Simulation summary

LDA run on MgYRh (P31m), Hf_Y, 1 out of 9 finished: density of states N(E) averaged over approximately E_F ± 0.4 eV = 0.579 states/eV per atom
LAK run on Tl5BiSe4(110) slab (C2/m), slab thickness = 8.3 Å (remark: doubtful: it includes the strain energy of another functional's geometry) finished: surface energy σ = 0.2 J m⁻²